Computed values

Crystal & Symmetry & Case & Method & Remark & Change in unrelaxed cleavage energy per Pb atom with respect to the pristine crystal [eV] & Theoretical cohesive strength for rigid-block separation [GPa] & Relative change in maximum cleavage stress compared with the pristine crystal [%] \\
\hline
Rh & Fm3̄m, #225 & (111) cleavage with Pb replacing Rh atoms at the fracture plane, 4.0 Pb per nm² or 1 per 4 primitive cells of the plane, neutral cell, cut between atomic planes 2.19 Å apart & r²SCAN & not checked against measurements; r2SCAN probably overstates the clean faces' magnetism & -1.51 & 27.2 & -21.3 \\